Li3Au [Fm-3m], r2SCAN structure | LAK (remark: the lattice has imaginary phonons at 295 K in one or more functionals) | G/A (ballistic) across (001) 0.630 ×10¹⁵ S/m² | G/A (ballistic) across (110) 0.571 ×10¹⁵ S/m² | G/A (ballistic) across (111) 0.609 ×10¹⁵ S/m²
Y4Rh9Si5 [R-3m, no. 166], r2SCAN-optimized geometry | r2SCAN + spin-orbit coupling | G/A (ballistic) across (0001) 0.507 ×10¹⁵ S/m² | G/A (ballistic) across (10-10) 0.273 ×10¹⁵ S/m² | G/A (ballistic) across (11-20) 0.273 ×10¹⁵ S/m² | G/A (ballistic) across (10-11) 0.278 ×10¹⁵ S/m²
D0a TaNi3, relaxed using the r2SCAN functional, a the shortest axis and b the longest | r2SCAN + spin-orbit coupling | G/A (ballistic) across (001) 0.318 ×10¹⁵ S/m² | G/A (ballistic) across (100) 0.559 ×10¹⁵ S/m² | G/A (ballistic) across (010) 0.659 ×10¹⁵ S/m² | G/A (ballistic) across (110) 0.570 ×10¹⁵ S/m² | G/A (ballistic) across (101) 0.497 ×10¹⁵ S/m² | G/A (ballistic) across (011) 0.515 ×10¹⁵ S/m²
ZrSi2 [Cmcm] | DFT-PBEsol (remark: not checked against measurements) | G/A (ballistic) across (111) 0.335 ×10¹⁵ S/m² | ballistic conductance per area, mean over all planes 0.305 ×10¹⁵ S/m²
Li13Sn5 [P-3m1, no. 164], r2SCAN-optimized geometry | DFT-HSE06 | G/A (ballistic) across (0001) 0.208 ×10¹⁵ S/m² | G/A (ballistic) across (10-10) 0.332 ×10¹⁵ S/m² | G/A (ballistic) across (11-20) 0.328 ×10¹⁵ S/m² | G/A (ballistic) across (10-11) 0.323 ×10¹⁵ S/m²
NaHg2 [P6/mmm, no. 191], r2SCAN-optimized geometry | DFT-r2SCAN (remark: the lattice has imaginary phonons at 295 K in one or more functionals) | G/A (ballistic) across (0001) 0.673 ×10¹⁵ S/m² | G/A (ballistic) across (10-10) 0.513 ×10¹⁵ S/m² | G/A (ballistic) across (11-20) 0.512 ×10¹⁵ S/m² | G/A (ballistic) across (10-11) 0.597 ×10¹⁵ S/m²
CsCl-type LiTl, r2SCAN-optimized geometry | DFT-PBEsol | G/A (ballistic) across (001) 0.789 ×10¹⁵ S/m² | G/A (ballistic) across (110) 0.879 ×10¹⁵ S/m² | G/A (ballistic) across (111) 0.938 ×10¹⁵ S/m²
PbNb3S6 [P6_3/mcm, no. 193], r2SCAN-optimized geometry | r2SCAN + spin-orbit coupling | G/A (ballistic) across (0001) 0.0456 ×10¹⁵ S/m² | G/A (ballistic) across (10-10) 0.241 ×10¹⁵ S/m² | G/A (ballistic) across (11-20) 0.242 ×10¹⁵ S/m² | G/A (ballistic) across (10-11) 0.229 ×10¹⁵ S/m²
Pd15P2 [R-3, no. 148], r2SCAN-optimized geometry | r2SCAN + spin-orbit coupling | G/A (ballistic) across (0001) 0.327 ×10¹⁵ S/m² | G/A (ballistic) across (10-10) 0.336 ×10¹⁵ S/m² | G/A (ballistic) across (11-20) 0.335 ×10¹⁵ S/m² | G/A (ballistic) across (10-11) 0.333 ×10¹⁵ S/m²
LuPtP [P-6m2], r2SCAN structure | DFT-PBEsol (remark: the lattice has imaginary phonons at 295 K in one or more functionals) | G/A (ballistic) across (0001) 0.493 ×10¹⁵ S/m² | G/A (ballistic) across (10-10) 0.425 ×10¹⁵ S/m² | G/A (ballistic) across (11-20) 0.423 ×10¹⁵ S/m² | G/A (ballistic) across (10-11) 0.506 ×10¹⁵ S/m²
B2 LuRh, r2SCAN-optimized geometry | r2SCAN + spin-orbit coupling | G/A (ballistic) across (001) 0.422 ×10¹⁵ S/m² | G/A (ballistic) across (110) 0.447 ×10¹⁵ S/m² | G/A (ballistic) across (111) 0.454 ×10¹⁵ S/m²
ZrAu3 [Pmmn, no. 59], relaxed using the r2SCAN functional, a the shortest axis and b the longest | r2SCAN + spin-orbit coupling | G/A (ballistic) across (001) 0.372 ×10¹⁵ S/m² | G/A (ballistic) across (100) 0.424 ×10¹⁵ S/m² | G/A (ballistic) across (010) 0.631 ×10¹⁵ S/m² | G/A (ballistic) across (110) 0.503 ×10¹⁵ S/m² | G/A (ballistic) across (101) 0.431 ×10¹⁵ S/m² | G/A (ballistic) across (011) 0.514 ×10¹⁵ S/m²
Al5W [P6_322, no. 182], r2SCAN-optimized geometry | DFT-HSE06 | G/A (ballistic) across (0001) 0.273 ×10¹⁵ S/m² | G/A (ballistic) across (10-10) 0.311 ×10¹⁵ S/m² | G/A (ballistic) across (11-20) 0.316 ×10¹⁵ S/m² | G/A (ballistic) across (10-11) 0.298 ×10¹⁵ S/m²
Ta2Si [I4/mcm, no. 140] | DFT-HSE06 (remark: not checked against measurements) | G/A (ballistic) across (001) 0.507 ×10¹⁵ S/m² | G/A (ballistic) across (100) 0.412 ×10¹⁵ S/m² | G/A (ballistic) across (110) 0.419 ×10¹⁵ S/m² | G/A (ballistic) across (101) 0.466 ×10¹⁵ S/m² | G/A (ballistic) across (111) 0.470 ×10¹⁵ S/m² | ballistic conductance per area, mean over all planes 0.454 ×10¹⁵ S/m²
antiperovskite Sc3InC, r2SCAN-optimized geometry | DFT-HSE06 (remark: its Fermi surface is small, so slight doping could change this greatly) | G/A (ballistic) across (001) 0.0361 ×10¹⁵ S/m² | G/A (ballistic) across (110) 0.0328 ×10¹⁵ S/m² | G/A (ballistic) across (111) 0.0335 ×10¹⁵ S/m²
CrB-type CaSi [Cmcm] | TASK (remark: not checked against measurements) | G/A (ballistic) across (001) 0.251 ×10¹⁵ S/m² | G/A (ballistic) across (100) 0.179 ×10¹⁵ S/m² | G/A (ballistic) across (010) 0.127 ×10¹⁵ S/m² | G/A (ballistic) across (110) 0.177 ×10¹⁵ S/m² | G/A (ballistic) across (101) 0.226 ×10¹⁵ S/m² | G/A (ballistic) across (011) 0.239 ×10¹⁵ S/m²
La3Pt4Zn4 [Immm, no. 71], crystal structure from r²SCAN, cell edges a, b, c in order of increasing length | r2SCAN + spin-orbit coupling | G/A (ballistic) across (001) 0.251 ×10¹⁵ S/m² | G/A (ballistic) across (100) 0.435 ×10¹⁵ S/m² | G/A (ballistic) across (010) 0.322 ×10¹⁵ S/m² | G/A (ballistic) across (110) 0.431 ×10¹⁵ S/m² | G/A (ballistic) across (101) 0.425 ×10¹⁵ S/m² | G/A (ballistic) across (011) 0.306 ×10¹⁵ S/m²
β-NbPd3, geometry optimized at the r²SCAN level, axis convention c < a < b | r2SCAN + spin-orbit coupling | G/A (ballistic) across (001) 0.260 ×10¹⁵ S/m² | G/A (ballistic) across (100) 0.590 ×10¹⁵ S/m² | G/A (ballistic) across (010) 0.193 ×10¹⁵ S/m² | G/A (ballistic) across (110) 0.550 ×10¹⁵ S/m² | G/A (ballistic) across (101) 0.437 ×10¹⁵ S/m² | G/A (ballistic) across (011) 0.259 ×10¹⁵ S/m²
eta-phase (Nb3Ni2Si), r2SCAN-optimized geometry | r2SCAN + spin-orbit coupling | G/A (ballistic) across (001) 0.253 ×10¹⁵ S/m² | G/A (ballistic) across (110) 0.257 ×10¹⁵ S/m² | G/A (ballistic) across (111) 0.260 ×10¹⁵ S/m²
CaAgBi [P6_3/mmc, no. 194], r2SCAN-optimized geometry | LAK (remark: without dispersion, so weakly bound layers or chains may lie too far apart; its Fermi surface is small, so slight doping could change this greatly) | G/A (ballistic) across (0001) 0.00805 ×10¹⁵ S/m² | G/A (ballistic) across (10-10) 0.0154 ×10¹⁵ S/m² | G/A (ballistic) across (11-20) 0.0157 ×10¹⁵ S/m² | G/A (ballistic) across (10-11) 0.0142 ×10¹⁵ S/m²
La2Rh7 [R-3m], r2SCAN structure | r2SCAN + spin-orbit coupling | G/A (ballistic) across (0001) 0.343 ×10¹⁵ S/m² | G/A (ballistic) across (10-10) 0.569 ×10¹⁵ S/m² | G/A (ballistic) across (11-20) 0.583 ×10¹⁵ S/m² | G/A (ballistic) across (10-11) 0.566 ×10¹⁵ S/m²
NiRhAs [P4/nmm], r2SCAN structure | DFT-PBEsol | G/A (ballistic) across (001) 0.217 ×10¹⁵ S/m² | G/A (ballistic) across (100) 0.290 ×10¹⁵ S/m² | G/A (ballistic) across (110) 0.263 ×10¹⁵ S/m² | G/A (ballistic) across (101) 0.270 ×10¹⁵ S/m² | G/A (ballistic) across (111) 0.258 ×10¹⁵ S/m²
CaCu2P2 [I4/mmm, no. 139], r2SCAN-optimized geometry | LAK | G/A (ballistic) across (001) 0.219 ×10¹⁵ S/m² | G/A (ballistic) across (100) 0.196 ×10¹⁵ S/m² | G/A (ballistic) across (110) 0.202 ×10¹⁵ S/m² | G/A (ballistic) across (101) 0.203 ×10¹⁵ S/m² | G/A (ballistic) across (111) 0.206 ×10¹⁵ S/m²
Lu3Ru2Ge3 [Cmcm, no. 63], crystal structure from r²SCAN, cell edges a, b, c in order of increasing length | DFT-HSE06 | G/A (ballistic) across (111) 0.285 ×10¹⁵ S/m²
NbNiB2 [Pnma], r2SCAN structure, axes b < a < c | DFT-r2SCAN | G/A (ballistic) across (001) 0.198 ×10¹⁵ S/m² | G/A (ballistic) across (100) 0.435 ×10¹⁵ S/m² | G/A (ballistic) across (010) 0.372 ×10¹⁵ S/m² | G/A (ballistic) across (110) 0.358 ×10¹⁵ S/m² | G/A (ballistic) across (101) 0.376 ×10¹⁵ S/m² | G/A (ballistic) across (011) 0.354 ×10¹⁵ S/m²
CaPdCd [Pnma, no. 62], after r2SCAN structural relaxation, unit cell with b < a < c | DFT-r2SCAN | G/A (ballistic) across (001) 0.477 ×10¹⁵ S/m² | G/A (ballistic) across (100) 0.439 ×10¹⁵ S/m² | G/A (ballistic) across (010) 0.467 ×10¹⁵ S/m² | G/A (ballistic) across (110) 0.501 ×10¹⁵ S/m² | G/A (ballistic) across (101) 0.451 ×10¹⁵ S/m² | G/A (ballistic) across (011) 0.490 ×10¹⁵ S/m²
La5Ni6In11 [Cmmm], r2SCAN structure, axes c < a < b | DFT-PBEsol | G/A (ballistic) across (001) 0.273 ×10¹⁵ S/m² | G/A (ballistic) across (100) 0.130 ×10¹⁵ S/m² | G/A (ballistic) across (010) 0.134 ×10¹⁵ S/m² | G/A (ballistic) across (110) 0.134 ×10¹⁵ S/m² | G/A (ballistic) across (101) 0.267 ×10¹⁵ S/m² | G/A (ballistic) across (011) 0.268 ×10¹⁵ S/m²
CaPtAl [Pnma, no. 62], after r2SCAN structural relaxation, unit cell with b < a < c | LAK | G/A (ballistic) across (111) 0.544 ×10¹⁵ S/m²
Hf2S [P6_3/mmc, no. 194], r2SCAN-optimized geometry | r2SCAN + spin-orbit coupling | G/A (ballistic) across (0001) 0.261 ×10¹⁵ S/m² | G/A (ballistic) across (10-10) 0.301 ×10¹⁵ S/m² | G/A (ballistic) across (11-20) 0.304 ×10¹⁵ S/m² | G/A (ballistic) across (10-11) 0.304 ×10¹⁵ S/m²
TaPd2 [Immm, no. 71] | DFT-r2SCAN (remark: not checked against measurements) | G/A (ballistic) across (111) 0.885 ×10¹⁵ S/m² | ballistic conductance per area, mean over all planes 0.786 ×10¹⁵ S/m²
β-LuAlB4, geometry optimized at the r²SCAN level, axis convention c < a < b | DFT-PBEsol | G/A (ballistic) across (111) 0.443 ×10¹⁵ S/m²
La3Pd4Zn4 [Immm, no. 71], crystal structure from r²SCAN, cell edges a, b, c in order of increasing length | DFT-HSE06 | G/A (ballistic) across (111) 0.476 ×10¹⁵ S/m²